DFT results

crystal, space group, system, method, result
Na4FeO5, P-1, -, r2SCAN+U, enthalpy of formation -1.4 eV atom⁻¹
BiThO2F3, P2_1/m, -, DFT (r2SCAN), average volume per atom 16 Å3/atom
CaIr2As2, I4/mmm, non-spin-polarized, DFT (r2SCAN), volumetric mass density 10.02 g/cc; cohesive energy 5.04 eV atom⁻¹; total density of states (TDOS) at E_F 0.36 per eV per atom
α-Li2IrO3, -, -, DFT (r2SCAN), volumetric mass density 7.83 g/cc